RPBE ΔSCF on r²SCAN+rVV10 geometries run on bare CoSi2(111), ending in a Si-Co-Si trilayer, surface Co atom (bonded to 7 Si, and to Br of the adsorbate; 0.5 Å below the adsorbate-free surface's top heavy atom; one of 2 alike) beside intact adsorbed TiBr4, coverage 0.91 per nm² (remark: its lab check passed, but had no case like this; partly dissociated, with a bond stretched by over 18%; its calibration, in a metal, may not carry over; at best metastable, as a reacted form is lower) finished: Co 2p3/2 core-level binding energy relative to EF (calibrated against one experimental peak) = 778.28 eV
ωB97M-V/C-PCM//B3LYP-D4 run on Si-H oxidation in Si(OSiH₃)₂(SiH₃)-H by H₂O₂ with HF in water (Si native oxide cluster model), 3 further explicit waters, etchant at 1 mol/L, its parts already together, multistep oxidation (remark: this method missed its lab check; the change with temperature is unreliable) finished: lg(k/s⁻¹) per bond from Eyring theory at 80 °C and c(preassociated etchant) = 1 mol/L = -8.9
DFT (PBEsol) run on a 3-atom Al cluster on bare TiC(100), unreacted with the surface (remark: the same calculation in r2SCAN+rVV10 missed its lab check) finished: E(heaped or upright) − E(flat-lying) = 0.88 eV
harmonic transition-state theory on r²SCAN+rVV10//rev-vdW-DF2 run on elementary step cyclo[CCCH₂CHCHCHCHCH₂]* → cyclo[CCCH₂CHCHCHCHCH]* + H* on the Al/Cu-terminated θ-CuAl₂(101) surface (remark: the same calculation in rev-vdW-DF2 missed its lab check on barriers) finished: log10(kf/s⁻¹) at 200 °C = 3.7, log10(kf/s⁻¹) at 300 °C = 5.5, log10(kf/s⁻¹) at 400 °C = 6.8, log10 of the backward rate constant in site⁻¹ s⁻¹ at 300 °C and unit coverages = 0.6